Simulation summary

At the r2SCAN level, the (11-20) surface of γ-MnS (P63mc) (ending in MnS over MnS, from the bulk band edges) shows an ionization energy of 6.14 eV. According to HSE06, the (001) surface of AlPS4 (P222) (ending in 2 S over AlP and 2 S, from the bulk band edges) has an ionization energy of 6.81 eV.